Computed values

With r2SCAN, we obtain for SnCu2SeTe2 (Cmc2_1, orthorhombic) a formation enthalpy of -0.20 eV/atom.